Computed values

the reaction CH2OH* → HCHO* + H* on Rh(211) / rev-vdW-DF2 / oxygen-hydrogen distance in the activated complex (bond being broken) 1.43 Å / ν_imag of the transition state (magnitude, slab frozen) 1023 1/cm / transition-state net Bader charge of the adsorbate -0.21 e / ZPE correction to E_a,fwd -0.21 eV
reaction H2O* + I* → HI* + OH* on the Ru(0001) surface / rev-vdW-DF2 / oxygen-hydrogen distance in the activated complex (bond being broken) 2.15 Å / transition-state H–I distance for the bond being formed 1.71 Å / ν_imag of the transition state (magnitude, slab frozen) 71 1/cm / transition-state net Bader charge of the adsorbate -0.35 e / ZPE correction to E_a,fwd -0.16 eV
the reaction COOH* → CO2* + H* on W(110) / rev-vdW-DF2 / oxygen-hydrogen distance in the activated complex (bond being broken) 1.29 Å / ν_imag of the transition state (magnitude, slab frozen) 1490 1/cm / transition-state net Bader charge of the adsorbate -1.40 e / ZPE correction to E_a,fwd -0.21 eV
CH2OH(a) → HCHO(a) + H(a) on the Al-terminated (110) face of Al3Ti / rev-vdW-DF2 / oxygen-hydrogen distance in the activated complex (bond being broken) 1.28 Å / ν_imag of the transition state (magnitude, slab frozen) 1219 1/cm / ZPE correction to E_a,fwd -0.19 eV